Computed values

compound & space group & case & theory & remark & result \\
\hline
hexagonal HfCo6Si6 & P6/mmm & Fe substitutional on Co (Fe_Co), 16.7% Fe-doped & LDA & - & density of states within about 0.4 eV of the Fermi energy 0.741 states/eV per atom; spin polarisation in the vicinity of the Fermi level -4.05 %; net spin magnetisation per cell 0.261 μ_B; maximum atom-resolved spin moment 0.192 μ_B \\
trigonal CaGe2 & P-3m1 & - & r²SCAN+SOC & - & density of states within about 0.4 eV of the Fermi energy 0.203 states/eV per atom \\
CoSn2 & I4/mcm & Sb substituting for Sn, 1 in 16 & HSE06 & - & density of states within about 0.4 eV of the Fermi energy 0.338 states/eV per atom \\
Ti2GaC MAX phase & P6_3/mmc & Si substitutional on C (Si_C), 25% Si-doped & optB88-vdW & - & density of states within about 0.4 eV of the Fermi energy 0.574 states/eV per atom \\
rhombohedral Mo2Cr3Fe & R-3m & Pb substitutional on Mo (Pb_Mo), sublattice concentration 1/8 & PBEsol & - & density of states within about 0.4 eV of the Fermi energy 1.231 states/eV per atom; spin polarisation in the vicinity of the Fermi level -0.42 %; net spin magnetisation per cell 3.256 μ_B; maximum atom-resolved spin moment 0.706 μ_B \\
tetragonal Mo2IrCo & P4/mmm & Mn substitutional on Co (Mn_Co), sublattice concentration 1/8 & BEEF-vdW & - & density of states within about 0.4 eV of the Fermi energy 0.824 states/eV per atom \\
tetragonal Ni5GeSi & P4/mmm & - & optB88-vdW & - & density of states within about 0.4 eV of the Fermi energy 0.444 states/eV per atom \\
trigonal Ga2AlN2As & P3m1 & S substitutional on As (S_As) (next to 1 Al and 3 Ga), 12.5% S-doped & HISS & - & density of states within about 0.4 eV of the Fermi energy 0.061 states/eV per atom \\
rhombohedral Y8C3NSe4 & R-3m & Zr substitutional on Y (Zr_Y) (next to 2 C and 1 N), 3.12% Zr-doped & HSE06 & - & density of states within about 0.4 eV of the Fermi energy 0.171 states/eV per atom \\
monoclinic CaLa2Cu2Al7 & C2/m & neutral Cu-on-La antisite (Cu_La), supercell size: 36 atoms & r²SCAN & - & density of states within about 0.4 eV of the Fermi energy 0.393 states/eV per atom \\
TaPt14Cu & P4/mmm & - & WC & - & density of states within about 0.4 eV of the Fermi energy 1.086 states/eV per atom \\
Mn5Si3-type Y5Si3 & - & Na substitutional on Si (Na_Si), 8.33% Na-doped & optB88-vdW & - & density of states within about 0.4 eV of the Fermi energy 0.771 states/eV per atom \\
tetragonal NbWO4 & I4_1md & neutral missing W atom (v_W), supercell size: 36 atoms & TM & - & density of states within about 0.4 eV of the Fermi energy 0.294 states/eV per atom \\
Au5Ag & P-6m2 & Ga substituting for Au (site 3 of 3), 20% Ga & HSE12s & - & density of states within about 0.4 eV of the Fermi energy 0.232 states/eV per atom \\
Zr2Ti3Ir & R-3m & Hf substituting for Ti, 1 in 12 & PBEsol & - & density of states within about 0.4 eV of the Fermi energy 1.116 states/eV per atom \\
Sc4CN & P2/m & neutral N vacancy, 24-atom cell & r²SCAN+D3(BJ) & - & density of states within about 0.4 eV of the Fermi energy 0.764 states/eV per atom \\
orthorhombic Ni3O4 & Cmmm & neutral missing O atom (v_O) (5-fold site), supercell size: 28 atoms & PBEsol & doubtful & density of states within about 0.4 eV of the Fermi energy 0.505 states/eV per atom; net spin magnetisation per cell 0.083 μ_B; maximum atom-resolved spin moment 1.254 μ_B \\
tetragonal Ca2Au3InGa4 & P-4m2 & Tl substitutional on In (Tl_In), sublattice concentration 1/4 & v2-sregTM & - & density of states within about 0.4 eV of the Fermi energy 0.382 states/eV per atom \\
L12 TiCo3 & Pm-3m & Li substitutional on Co (Li_Co), sublattice concentration 1/24 & r²SCAN & doubtful & density of states within about 0.4 eV of the Fermi energy 0.682 states/eV per atom; spin polarisation in the vicinity of the Fermi level -85.86 %; net spin magnetisation per cell 20.2 μ_B; maximum atom-resolved spin moment 1.421 μ_B \\
orthorhombic Zr2Ta2MoC5 & Imm2 & - & rev-vdW-DF2 & - & density of states within about 0.4 eV of the Fermi energy 0.348 states/eV per atom \\
hexagonal ordered InTa0.5Nb0.5N2 & P-6m2 & C substitutional on N (C_N) (next to 3 In and 3 Nb), 25% C-doped & WC & - & density of states within about 0.4 eV of the Fermi energy 0.370 states/eV per atom \\
Ra2CuPoO6 & Fm-3m & neutral Po-on-Cu antisite, 40-atom cell & PBEsol+U & - & density of states within about 0.4 eV of the Fermi energy 0.170 states/eV per atom \\
MAX-phase Ti2AlN & - & - & r²SCAN & - & density of states within about 0.4 eV of the Fermi energy 0.429 states/eV per atom \\
Ti5Se4 & I4/m & Na substituting for Ti (7-fold site), 10% Na & r²SCAN+D3(BJ)-ATM & - & density of states within about 0.4 eV of the Fermi energy 0.733 states/eV per atom \\
orthorhombic NbPtSi & Pnma & - & PBEsol & - & density of states within about 0.4 eV of the Fermi energy 0.577 states/eV per atom \\
gamma-Ti3O5 & C2/c & - & PBEsol & - & density of states within about 0.4 eV of the Fermi energy 0.697 states/eV per atom \\
trigonal HfTaSe3Te & P3m1 & neutral missing Se atom (v_Se) (site 1 of 3), supercell size: 24 atoms & BEEF-vdW & - & density of states within about 0.4 eV of the Fermi energy 0.535 states/eV per atom \\
orthorhombic InSn & Pmmn & Zn substitutional on In (Zn_In), 25% Zn-doped & PBEsol+SOC & - & density of states within about 0.4 eV of the Fermi energy 0.475 states/eV per atom \\
monoclinic LaAg6Al6 & C2/m & neutral interstitial B (B_i), supercell size: 26 atoms & r²SCAN & - & density of states within about 0.4 eV of the Fermi energy 0.275 states/eV per atom \\
monoclinic Mg8NiPd5Cu2 & P2/m & - & PBEsol & - & density of states within about 0.4 eV of the Fermi energy 0.393 states/eV per atom; excess enthalpy over a mechanical mixture of R-3m Mg4Pd3Cu and R-3m Mg4Ni3Cu 4.428 meV atom⁻¹ \\
Y8CSe3S4 & R-3m & neutral S vacancy (site 2 of 2), 32-atom cell & r²SCAN & - & density of states within about 0.4 eV of the Fermi energy 0.370 states/eV per atom \\
BaAl2Sn2 & I4/mmm & neutral Sn-on-Al antisite, 25-atom cell & PBEsol & - & density of states within about 0.4 eV of the Fermi energy 0.377 states/eV per atom \\